a-HfO₂ carrying 6.7 OH nm⁻², 1.7 nm⁻² of which were then replaced by Cl, recoil ejection of HfCl from the surface, kick along the outward normal to the group HfCl as a whole with ligands that it shared with its neighbours, which has 6 Hf-O and 1 Cl-Hf bonds to the surface and whose Hf lies 3.57 Å below the highest atom, 1.19 nm² cell at 0 K, one trajectory after a recoil of 13.71 eV, the departing fragment being the kicked atoms with any ligands that hung on them, less any that have broken away
functional: r²SCAN molecular dynamics
remark: may be off, as the trajectory didn't conserve energy well; a learned potential made the glass
force pulling the departing fragment back (at 190.18 fs): 1.21 eV/Å
force pulling the departing fragment back (at 238.18 fs): 1.14 eV/Å
force pulling the departing fragment back (at 293.65 fs): 0.07 eV/Å
force pulling the departing fragment back (at 350.63 fs): -2.02 eV/Å
force pulling the departing fragment back (at 409.58 fs): -0.53 eV/Å

quartz (silicon(IV) oxide) [P3₂21, #154], B-Cu pair (B_Si–Cuᵢ), net spin 1 μB at charge -1 and 0 μB at charge -2, in a metastable form at charge -2
functional: r2SCAN
remark: one charge is never the lowest (negative U)
mass-weighted displacement ΔQ between the charge states (-1/-2): 2.57 amu^½ Å
largest displacement of an atom between the charge states (-1/-2): 0.25 Å